## reaction SiF* + H* → HF* + Si* on Mo/Si-terminated tetragonal MoSi2(110)
harmonic transition-state theory on optB88-vdW//rev-vdW-DF2 results
remark: the same calculation in rev-vdW-DF2 missed its lab check on barriers; a lower path, on which other bonds change too, may exist
log10 of the forward rate constant in s⁻¹ at 200 °C, per site at unit coverages: -8.5
log10 of the forward rate constant in s⁻¹ at 300 °C, per site at unit coverages: -4.8
log10 of the forward rate constant in s⁻¹ at 400 °C, per site at unit coverages: -2.1
log10(k_rev/s⁻¹) at 300 °C, per site at unit coverages: 5.3

## elementary step MoNF₂* → MoF₂* + N* over Mo/N-terminated β-Mo₂N(001)
harmonic transition-state theory on RPBE//rev-vdW-DF2 results
remark: the saddle has no imaginary mode on a rigid slab; the barrier may be too low, as DFT didn't follow the whole path
200 °C forward rate constant, log10(k/s⁻¹): -0.4
300 °C forward rate constant, log10(k/s⁻¹): 2.0
400 °C forward rate constant, log10(k/s⁻¹): 3.7
log10(k_rev/s⁻¹) at 300 °C, per site at unit coverages: 3.3